When a F atom occupying an O lattice site paired with a F atom occupying an O lattice site (F<sub>O</sub>–F<sub>O</sub>) in alpha-quartz SiO<sub>2</sub> [P3<sub>2</sub>21, No. 154] (charge -1, spin 1/2, about C1 symmetry, nucleus: O with 2 Si at 1.60 to 1.61 Å, 3.31 Å from the atom with the most spin) is calculated with r²SCAN on HSE06 geometries (remark: this charge is never the stable one; in a test radical the isotropic part was over 25% off the all-electron value), the isotropic ¹⁷O hyperfine coupling a is -27.9 MHz and the axial ¹⁷O hyperfine coupling b (A∥ = a + 2b) is -2.27 MHz. We ran HSE on a Co atom occupying a Hf lattice site (Co<sub>Hf</sub>) in monoclinic HfO<sub>2</sub> [P2<sub>1</sub>/c, No. 14] (charge +1, spin 1, about C1 symmetry, nucleus: O with 1 Co at 1.97 Å and 2 Hf at 2.36 to 2.37 Å, 1.97 Å from the atom with the most spin) (remark: a lower, rearranged state exists; the ground state is unsure) and found that its isotropic ¹⁷O hyperfine coupling a is -28.8 MHz, its axial ¹⁷O hyperfine coupling b (A∥ = a + 2b) is -65.5 MHz, its quadrupole coupling eQVzz/h of ¹⁷O is -13.3 MHz, its field-gradient asymmetry η is 0.64, its net spin on the atom (in its Voronoi cell) is 0.881 electrons and its net s spin on the atom (in its PAW sphere) is 0.014 electrons.